Computed values

Ga2TaO3 (Cmcm, no. 63) was studied in DFT (r2SCAN), where its computed band gap equals 0.00 eV.
Within DFT (r2SCAN), Ag2GeO3 (Cmc21) is found to have a volume per atom of 14.3 Å^3/atom.
TaCo3CuAs4 (Pm, no. 6) was studied in r²SCAN+rVV10, where its volume per atom equals 14.1 Å^3/atom.
LaPtIn (P-62m, no. 189) was studied in DFT (r2SCAN), where its enthalpy of formation equals -1.10 eV per atom.
Hf4GaSb3 (R3, no. 146) was studied in hybrid DFT (HSE06), where its computed band gap equals 0.00 eV.
BiAl3Te3 (Cm, no. 8) was studied in r²SCAN+rVV10, where its bulk modulus B0 equals 37 GPa.
TiMn2GaC2 (P63/mmc) (j: 0.5, double counting: fixed, bands: r2scan, kelvin: 600) was studied in r²SCAN+DMFT at 600 K with J = 0.5 eV and a fixed double counting, paramagnetic, where its gap in the paramagnetic DMFT spectral function equals 0.0 eV, its largest long-time local moment (z component, paramagnetic DMFT) equals 0.70 μB and its maximum DMFT instantaneous local moment √⟨m_z²⟩ equals 1.93 μB.
LiSr3OsO6 (C2, no. 5) was studied in DFT (r2SCAN), where its largest local moment equals 1.39 μB, its spontaneous magnetization equals 0.00 T and its energy of the lowest non-ferromagnetic order relative to the ferromagnetic state equals -11 meV per magnetic atom.
Within DFT (r2SCAN), WFeSi (Pnma, no. 62) is found to have a mass per unit volume of 11.53 g cm⁻³, a decomposition energy (negative if stable) of 94 meV/atom, a cohesive energy of 5.93 eV per atom and an electronic DOS g(EF) of 0.68 per eV per atom.
Within r²SCAN+rVV10, PbMgCd4O2(OH)6F4 (Pm, no. 6) is found to have a volume per atom of 10.7 Å^3/atom.
Within hybrid DFT (HSE06), Sr2ZrReO6 (I4/m, no. 87) is found to have a computed direct band gap of 2.28 eV.
The (0001) surface of Gd3InO6 (R-3) was studied in DFT (r2SCAN) (remark: may be polar), where its surface formation energy equals 1.36 J/m^2.
SnVO2 (Pc, no. 7) was studied in r²SCAN+U+rVV10 (remark: the magnetic order is undecided), where its magnetic moment equals 0.12 μB/atom.
CoAlSi (F-43m, no. 216) was studied in DFT (r2SCAN), where its computed band gap equals 0.00 eV.
Within DFT (r2SCAN), Fe3Ni2N (C2/m, no. 12) is found to have a mass per unit volume of 7.84 g cm⁻³, a decomposition energy (negative if stable) of 113 meV/atom, a cohesive energy of 4.69 eV per atom and an electronic DOS g(EF) of 0.71 per eV per atom.
Ti3TaC4 (P4/mmm, no. 123) was studied in DFT (r2SCAN), where its bulk modulus B0 equals 284 GPa.
Within the RPA on the spins' coupling (on r²SCAN+U's orbitals), CaCuO2 (P4/mmm) is found to have a FM stabilisation energy in the random-phase approximation (RPA) of -257 meV per magnetic atom.
Within DFT (r2SCAN), ScTa6Ge (Cmcm, no. 63) is found to have a volume per atom of 18.4 Å^3/atom.
Within derived from diffusion Monte Carlo on cohesion (with LDA's fixed nodes) and from the RPA on formation and cohesion (on r²SCAN's orbitals), B2As (C2/m) is found to have a cohesive energy missed by the RPA of 0.34 eV per atom.
Within r²SCAN+U, potassium cuprate(III) (KCuO2) (Fd-3m, no. 227) is found to have a mass per unit volume of 4.64 g cm⁻³ and a decomposition energy (negative if stable) of 282 meV/atom.
Mn5SiO12 (Cmmm, no. 65) was studied in r²SCAN+U, where its mass per unit volume equals 5.07 g cm⁻³ and its decomposition energy (negative if stable) equals 39 meV/atom.
Within DFT (r2SCAN), NaIn2Bi (P4/mmm) is found to have a computed band gap of 0.00 eV.
Within DFT (r2SCAN), TaMo2AlB4 (Pmmm, no. 47) is found to have a rigidity modulus of 178.1 GPa and an elastic modulus (E) of 439 GPa.
Within r²SCAN+rVV10, Hg4SiO4 (I4_1/a, no. 88) is found to have a computed band gap of 1.49 eV.
Within DFT (r2SCAN), Y4O5 (Iba2, no. 45) (non-spin-polarized) is found to have an enthalpy of formation of -3.54 eV per atom.
MgPdTe (P-43m, no. 215) was studied in r²SCAN+rVV10, where its rigidity modulus equals 24 GPa and its elastic modulus (E) equals 65 GPa.
scandium(III) fluoride (ScF3) (Pnma, no. 62) was studied in hybrid DFT (HSE06), where its computed direct band gap equals 8.38 eV.
Within DFT (r2SCAN), MoMnRuIr5 (Amm2, no. 38) is found to have a bulk modulus B0 of 318 GPa.
Mg3SbP (R3c, no. 161) was studied in r²SCAN+rVV10, where its volume per atom equals 23.2 Å^3/atom.
the SrCaAg2Bi2(101) surface (P2_1/m, no. 11) was studied in r²SCAN+rVV10, where its surface formation energy equals 0.70 J/m^2.
Within DFT (r2SCAN), Y2HfSi (Pbcm, no. 57) (remark: the magnetic order is undecided) is found to have a magnetic moment of 0.00 μB/atom.
FeBSe3 (C2/m, no. 12) was studied in r²SCAN+rVV10, where its mass per unit volume equals 5.49 g cm⁻³, its decomposition energy (negative if stable) equals 63 meV/atom, its cohesive energy equals 4.10 eV per atom and its electronic DOS g(EF) equals 0.09 per eV per atom.